DD-PBE0 on HSE06 geometries run on ordered Hf₀.₅Zr₀.₅O₂ [Pc, No. 7], complex of hafnium-site tantalum and zirconium-site aluminum, polar orthorhombic phase, Hf and Zr in alternate (001) planes, charge -1, spin 1/2, about C1 symmetry, nucleus: Al with 5 O at 1.82 to 2.06 Å, part of the defect, 3.86 Å from the atom with the most spin finished: ²⁷Al CQ = 6.86 MHz, ∫(ρ↑ − ρ↓) dV over the atom's Voronoi cell = 0.000 electrons
PBEsol run on single chromium adatom on the silicon (100)-(2×1) surface with one hydrogen atom bonded to every dimer atom (remark: the same calculation in r2SCAN+rVV10 missed its lab check on barriers; the adatom is metastable, as it's lower once it enters or rearranges the surface; it lies within the top layers, so is no ordinary adatom; assumes that the spin changes freely along the path) finished: lowest hopping diffusion barrier = 0.797 eV
harmonic transition-state theory on rev-vdW-DF2 run on AlBrCl₂* → AlBrCl* + Cl* on the Al-terminated D0₂₃ ZrAl₃(110) surface (remark: this method missed its lab check on barriers) finished: log10 of the forward rate constant in s⁻¹ at 200 °C = 11.7, log10 of the forward rate constant in s⁻¹ at 300 °C = 11.9, log10 of the forward rate constant in s⁻¹ at 400 °C = 12.1, 300 °C reverse rate constant per site at unit coverages, log10(k/s⁻¹) = 11.0, log10 of the reaction probability per gas-surface collision at 300 °C = 0.0
RPBE run on diffusion of the pair of substitutional Cl and a vacancy on Ni sites along the (101) twin boundary in MnP-type NiSi (remark: not checked against measurements; the defect's lowest form includes an antisite, and might come apart) finished: point-defect segregation energy from bulk NiSi (negative if exothermic) = -2.07 eV